Calculated properties

We ran LDA on Se8SnTi3 [P-4] and found that its formation energy is -0.67 eV per atom.